With r²SCAN+rVV10, we obtain for one Ne atom in Ga2O3 (amorphous) (at one cell's bottleneck, in a ring of 6 Ga and 6 O atoms, centred 0.73 Å from the nearest atom of the undisturbed glass, closest contact Ne to Ga 2.31 Å, at the transition state) (remark: a learned potential made the glass; bonds of the glass change; the barrier is only a lower bound for its path; one of the path's saddles is unconfirmed, so the barrier may be too low; a lower path may be missing) a guest harm. vib. freq. (highest, glass fixed) of 320 1/cm and a rigid-host harmonic frequency ω of guest mode 2 (in descending order of frequency) of 200 1/cm.
With HSE06-D3(BJ)//r²SCAN+rVV10, we obtain for the reaction Hf(OCH3)* + 3 F* → HfF3(OCH3)(g) at the added Hf atom (originally bonded to 6 F) on HfF4(100) with one added HfF4 unit (1.52 nm² cell) (remark: not checked against measurements) an energy change on desorption of the etch product of 1.89 eV.
Calculations on a pair made of Si-site Zr and O-site N (ZrSi–NO) in low quartz (silicon dioxide) (global-minimum configuration found for each charge state) with hybrid DFT (HSE06) (remark: the pair may not be bound; not checked against measurements) yield a defect relaxation volume for q = 0 of 27.0 Å^3.
With DFT (r2SCAN), we obtain for a S interstitial defect (S_i) in tetragonal germanium oxide (at the global minimum of its migration energy profile) (remark: a rival form or path lies close; not checked against measurements) an Ω_rel for q = +2 with E_F at the valence-band maximum of 20.3 Å^3 and a ΔV_rel (q = +2, E_F = E_C) of 36.7 Å^3.
With detailed balance with unit sticking on optB88-vdW//rev-vdW-DF2, we obtain for Ti(CH3)Cl3 adsorbate on Al3Ti(110), Al-terminated (remark: the same calculation in rev-vdW-DF2 missed its lab check on binding energies) a log10 of the thermal desorption rate constant k_des in s⁻¹ at 200 °C of -4.5, a log10 of the thermal desorption rate constant k_des in s⁻¹ at 300 °C of -0.5 and a log10 of the thermal desorption rate constant k_des in s⁻¹ at 400 °C of 2.3.
Calculations on a surface W atom (bonded to 10 W, and to 2 C of the adsorbate; level with the adsorbate-free surface's top heavy atom) beside intact adsorbed (2,4-dimethylpentadienyl)(ethylcyclopentadienyl)ruthenium on clean (110) surface of tungsten (coverage = 0.88/nm2) with r²SCAN ΔSCF on r²SCAN+rVV10 geometries (remark: its lab check passed, but had no case like this; partly dissociated, with a bond stretched by over 18%) yield a BE(W 4f7/2) relative to the Fermi edge with single-line experimental calibration of 31.05 eV, a W 4f7/2 core-level shift with respect to the substrate line of -0.34 eV, a W 4f7/2 XPS shift due to initial-state effects, measured from the substrate's own peak of -0.29 eV and a core-hole screening contribution to the W 4f7/2 BE shift relative to the substrate signal of -0.05 eV.
With r²SCAN+rVV10, we obtain for the etch step (*Ge)2(*GeH)Ge• + SF4(g) → (*Ge)2(*GeH)GeF + SF3(g) (the dangling bond taking F from SF4) on hydrogen-passivated Ge(100)-2×1 surface with one hydrogen atom on each dimer atom (1.28 nm² slab model) a ΔZPE‡ (relative to the adsorbed state) of -0.03 eV, a change in zero-point energy from the separated reactants to the transition state of -0.04 eV and a zero-point vibrational energy (ZPVE) correction to the pre-reaction adsorption energy of -0.01 eV.
With LAK on r²SCAN geometries, we obtain for an O atom (bonded to 1 In, 1 Ga and 1 Zn; 2.90 Å from the defect) at an O vacancy holding one H (charge -1; as H on metal; the missing O was bonded to 2 In and 1 Ga; nearest metals Ga at 1.6 Å, In at 1.7 Å, In at 2.4 Å, Zn at 3.3 Å and Zn at 3.7 Å) in a-InGaZnO (In:Ga:Zn = 5:1:6) (remark: such values missed their lab check; a learned potential made the glass; it may ionize in a larger cell; metals trap two of the electrons, and in HSE06 such forms are almost never as stable as charge +1) a ¹⁷O NMR quadrupolar coupling parameter C_Q of 4.27 MHz.